When CsFeNaO₃ in Cmcm is calculated with r²SCAN+U, the volume is 15.3 Å³ per atom. We ran r²SCAN on NiSi₃U₄ in I4/mcm and found that its net magnetic moment is 0.00 μB per atom. We ran HSE06 on BaCdTe₂ in I4/mcm and found that its net magnetic moment is 0.00 μB per atom. We ran HSE06 on As₂KNaPt in P1̄ and found that its calculated band gap is 0.72 eV. We ran r²SCAN+D4 on NbO₂ in Immm and found that its formation energy is -2.79 eV per atom. Experimentally, NbO2 (I41/a) has a formation enthalpy of -798.15 kJ/mol (298 K). When HO₂SrV in P4/mmm is calculated with r²SCAN fit to orders, mean field, the mean-field Néel temperature by the fit to orders is 646 K. When As₂K₂Na₂Zn in R3̄m is calculated with r²SCAN, the density is 2.52 g/cm³, the energy above competing phases is 32 meV/atom and the cohesive energy is 2.13 eV/atom. We ran r²SCAN on BaI₅K₄ in P4/nmm and found that its volume is 44.8 Å³ per atom. We ran r²SCAN+U on CrF₆Tc in R3̄ and found that its formation energy is -2.60 eV per atom. When Ca₂Fe₃O₃S₂ in P4/mmm is calculated with r²SCAN, the volume is 13.7 Å³ per atom. We ran r²SCAN+U+rVV10 on Li2MnBr4 in Cmmm and found that its net magnetic moment is 0.00 μB per atom. We ran an optimally tuned hybrid (PBE-based) on NaPZn in P4/nmm and found that its tuned share of exact exchange at short range is 21.6 % and its spread of the Wannier function that it's tuned on is 3.87 Å².